Calculated properties

With r2SCAN, we obtain for HfNbCu₂ intermetallic (space group C2) an E_f of -0.08 eV atom⁻¹.
With r2SCAN, we obtain for the platinum tungsten oxide Pt₂WO₅ (space group Pmma) an E_f of -1.16 eV atom⁻¹.
Calculations on the zinc indium niobium nitride Zn₂InNbN₄ (space group Pmn2₁) with r2SCAN yield an E_f of -0.50 eV atom⁻¹.
With r2SCAN, we obtain for YFe2CAs (space group Cmcm) an E_f of -0.50 eV atom⁻¹.
Calculations on the barium strontium iron nitride Ba₂SrFeN₃ (space group Pm) with r2SCAN yield an E_f of -0.74 eV atom⁻¹.
With r2SCAN, we obtain for the zirconium iron phosphide ZrFe₄P₂ (space group P4₂/mnm) an E_f of -0.62 eV atom⁻¹.
With r2SCAN, we obtain for the tantalum germanide TaGe₉ (space group Pmma) an E_f of 0.05 eV atom⁻¹.
With r²SCAN+rVV10, we obtain for Nb₄SiS₈ (space group F-43m) an E_f of -1.13 eV atom⁻¹.
With PBEsol, we obtain for FeNi6B3 (space group P63mc) an E_f of -0.28 eV atom⁻¹.
With r2SCAN, we obtain for YIn3O6 (space group P31m) an E_f of -2.30 eV atom⁻¹.
Calculations on the nickel molybdenum oxide Ni₂MoO₅ (space group P-1) with r²SCAN+U yield an E_f of -1.56 eV atom⁻¹.
Calculations on LiLa₃HfTiO₉ (space group P1) with r2SCAN yield an E_f of -3.57 eV atom⁻¹.
Calculations on the magnesium nickel palladium telluride MgNi₂Pd₉Te₂ (space group P4mm) with r2SCAN yield an E_f of -0.25 eV atom⁻¹.
Calculations on YCrMoN4 (space group P21/m) with r2SCAN yield an E_f of -0.94 eV atom⁻¹.
Calculations on the palladium copper antimonide PdCu₂Sb₂ (space group Pmn2₁) with PBEsol yield an E_f of -0.19 eV atom⁻¹.
Calculations on Co₂As₂O₇ (space group P-31m) with r²SCAN+U yield an E_f of -1.40 eV atom⁻¹.